DFT results

MgPd2In (I4/mmm, no. 139), (114)-oriented surface, slab: large / the study of adsorption in BEEF-vdW (on RPBE's structures) / BEEF-vdW ensemble uncertainty in the H adsorption energy 0.09 eV / σ(E_ads) of CO from the BEEF-vdW ensemble 0.12 eV / σ_BEEF-vdW(ΔE_ads(H) − ΔE_ads(CO)) 0.09 eV
Al7P5Se3 (P3m1, no. 156) / r2SCAN+rVV10 / calculated density 2.95 g/cm³ / energy relative to competing phases 37 meV per atom / E_coh 4.25 eV/atom
Ir3Si (I4/mcm, no. 140), (001)-oriented surface / r2SCAN meta-GGA / γ_surf 2.79 J m-2
Hf4TeO10 (P-1, no. 2) / HSE06 hybrid DFT / calculated band-gap energy 4.45 eV
PbNd4Te3 (I4/mmm, no. 139) / r2SCAN+rVV10 / elastic shear modulus 33 GPa / elastic modulus (E) 84 GPa
Cs2Cu3InTe4 (Ibam, no. 72) / r2SCAN+rVV10 / net magnetic moment μ 0.00 μB per atom
CuAl2O4 (I4_1/amd, no. 141) / r2SCAN+U+rVV10 / net magnetic moment μ 0.00 μB per atom
Ga2AsTe (P-3m1, no. 164), (0001)-oriented surface / r2SCAN+rVV10 / VBM depth below vacuum 4.89 eV
YInO3 (R-3) / HSE06+D3 / net magnetic moment μ 0.00 μB per atom
CaIn2I4 (Pnma) / HSE06 hybrid DFT / calculated band-gap energy 2.66 eV
Ca3SiO (Pm-3m) / r2SCAN+rVV10 / net magnetic moment μ 0.00 μB per atom
Ba5SiB2N6 (Imm2, no. 44), (010)-oriented surface / r2SCAN+rVV10 / VBM depth below vacuum 2.00 eV
MoO3-II (P2_1/m, no. 11) / the study of doping limits (r2SCAN+rVV10, against HSE06's band edges) / n-type Fermi-level limit below EC -0.32 eV / EF − EV at the p-type doping limit 1.45 eV
NaMg2AlTe4 (P-42m) / HSE06 hybrid DFT / calculated smallest direct band-gap energy Eg,dir 2.44 eV / calculated SOC-corrected band gap 2.23 eV
Nb2Fe2CoSi (Cmcm), (113) surface / r2SCAN meta-GGA / γ_surf 2.69 J m-2
ScIn3Se6 (R3, no. 146) / r2SCAN+rVV10 / net magnetic moment μ 0.00 μB per atom
BaIrSi (P4/nmm, no. 129) / r2SCAN meta-GGA (remark: the magnetic order is undecided) / maximum local moment m_max 0.05 μB / saturation magnetization 0.05 T / modulus of the electron spin polarization P(EF) 51 %
NaRuO3 (R-3, no. 148), transition: Néel / HSE06 fit to orders, Monte Carlo / Néel temperature TN from a fit to HSE06 energies of magnetic orderings 244 K
Ca2AgZn3As4 (P-3m1), neutral Ca vacancy / r2SCAN meta-GGA / change in total supercell magnetisation on introducing a vacancy 0.00 μB
Ni8CrGe7Te8O48 (C2) / r2SCAN+U (remark: the magnetic order is undecided) / net magnetic moment μ 0.03 μB per atom
Sc24Mg8B32F3 (P3m1, no. 156) / r2SCAN meta-GGA / ΔEf -0.87 eV/atom
Ni3P (I-4, no. 82), (101)-oriented surface, no spin / r2SCAN meta-GGA / γ_surf 1.89 J m-2
Sr3Ge4Se (I4/mcm, no. 140), neutral vacant selenium site (VSe), Se-rich / r2SCAN meta-GGA / E_f 4.50 eV
NiV3O6 (Ia-3, no. 206) / r2SCAN meta-GGA / ΔEf -2.35 eV/atom
Li2Ca2IF5 (P4/nmm, no. 129) / G0W0 with the Bethe-Salpeter equation (from r2SCAN) (remark: estimated for the indirect exciton, with the direct one at 6.39 eV) / calculated optical gap E_opt from G_0W_0 plus the Bethe-Salpeter equation 6.18 eV
Hg3BeSe4 (I-42m, no. 121) / HSE06 hybrid DFT / calculated smallest direct band-gap energy Eg,dir 0.80 eV
ScRu3Al2 (Cmmm, no. 65) / r2SCAN meta-GGA / calculated density 7.78 g/cm³ / energy relative to competing phases 9 meV per atom / E_coh 5.67 eV/atom / density of states at the Fermi level 0.83 per eV per atom
Ba2In2Ta2O9 (P-3m1, no. 164) / G0W0 with spin-orbit coupling / calculated band-gap energy 3.39 eV
Ag2HgSnS4 (I-4, no. 82) / HSE06 hybrid DFT / calculated smallest direct band-gap energy Eg,dir 1.09 eV [lab value: Ag2HgSnS4 (wurtzite-stannite, Pmn21): band gap = 1.32 eV]
NaSr3Mn4O12 (P-3m1), (20-21) surface / r2SCAN meta-GGA / γ_surf 0.96 J m-2
BaAl2Si (Cmcm, no. 63) / a learned potential, on a structure that the potential relaxed and DFT didn't / volume of the MLFF-optimized structure without DFT optimization 23.96 Å3/atom / energy of formation ΔEf from a machine-learned interatomic potential at the geometry optimized with that potential rather than DFT -0.297 eV/atom / energy relative to competing phases from a machine-learning potential, on a geometry optimized with the potential but not with DFT 86 meV per atom
PrNbO4 (C2/c) / HSE06 hybrid DFT (remark: 4f levels left out) / calculated smallest direct band-gap energy Eg,dir 5.36 eV